Computed values

Calculations on Cd4GeS5 (I4/mmm) with r2SCAN yield a ρ_calc of 5.621 g/cm^3, an avg. NN distance rNN of 2.717 Å, an a-axis lattice constant of 3.846 Å, a cell length c of 27.26 Å and an avg. NN distance at the Ge site (6 neighbors) of 2.718 Å. Calculations on hexagonal VTa5N6 (P-6, no. 174) with LDA (remark: doubtful) yield a density of states N(E) averaged over approximately EF ± 0.4 eV of 0.169 states/eV per atom. Calculations on tetragonal PdMoZr2 (P4/mmm, no. 123) with vdW-DF3-opt1 yield a formation energy of -0.44 eV per atom. With HSE06, we obtain for AlB2-type TiB2 (-1.2% biaxial strain in the (10-10) plane) a softest optical mode frequency at q = 0 (negative if unstable) of 548.7 cm⁻¹. Calculations on tetragonal AlAuSe2 (I-42d, no. 122) with HSE06 yield a calculated band gap Eg of 1.16 eV. With PBEsol, we obtain for hexagonal CdBaOSe (P6_3mc, no. 186) an atomic volume of 24.7 Å3/atom. With HSE06, we obtain for paramontroseite VO2 (Pnma, no. 62) (+2% biaxial strain in the (001) plane) a largest local magnetic moment (spin contribution) of 0.897 μ_B, an E_strained − E_unstrained of 7.724 meV atom⁻¹ and a half-trace of the in-plane stress tensor (compression negative) of 5.973 GPa. Calculations on tetragonal InZnRh2 (P4/mmm, no. 123) with LDA yield a softest optical mode frequency at q = 0 (negative if unstable) of 133.0 cm⁻¹. With PBEsol, we obtain for rocksalt MgSe (-1.5% uniaxial strain along [111]) an isotropic average of the lattice thermal conductivity tensor at 300 K of 11.62 W m⁻¹ K⁻¹, a lattice thermal conductivity perpendicular to the c axis at 300 K of 11.39 W m⁻¹ K⁻¹, a lattice thermal conductivity parallel to c (300 K) of 12.08 W m⁻¹ K⁻¹ and an average lattice thermal conductivity of the isotopically pure crystal at 300 K of 11.98 W m⁻¹ K⁻¹. With PBEsol, we obtain for tetragonal Al2Nb3 (P4/mbm, no. 127) a density of states N(E) averaged over approximately EF ± 0.2 eV of 0.403 states/eV per atom, a modulus of rigidity (Hill average) of 101.7 GPa, a Young's modulus (Voigt–Reuss–Hill average) of 253.4 GPa, a C11 of 283.0 GPa, a C12 of 116.5 GPa and a C13 of 109.9 GPa. Calculations on trigonal Al3GaB2As6 (P3m1, no. 156) with r2SCAN+D3(BJ) yield a hole effective mass (harmonic mean over directions) of 0.237 m_0. Calculations on triclinic BeNa2GeSe3S (P1, no. 1) with r2SCAN yield a hole effective mass (harmonic mean over directions) of 0.566 m_0, a maximum zone-centre vibrational frequency of the computational cell of 525.8 cm⁻¹ and an enthalpy of mixing ΔH_mix from the I-4 end members Na2BeGeSe4 and Na2BeGeS4 of 1.02 meV atom⁻¹. With optPBE-vdW, we obtain for tetragonal CuAuCa2 (P4/mmm, no. 123) (remark: without LO-TO splitting) an ω_max(Γ) of 195 cm⁻¹. With MACE-MPA-0 (machine-learned potential), we obtain for monoclinic Zn3CdSe3Te (Cm, no. 8) (+3% uniaxial strain along [001]) (remark: without LO-TO splitting) an ω_max(Γ) of 183 cm⁻¹. Calculations on Cd4S2SeTe (R3m) with PBEsol yield a softest optical mode frequency at q = 0 (negative if unstable) of 23.97 cm⁻¹. Calculations on rhombohedral Al3Ga2In2P7 (R3m, no. 160) with PBE0-1/3+SOC yield a calculated band gap Eg of 2.89 eV.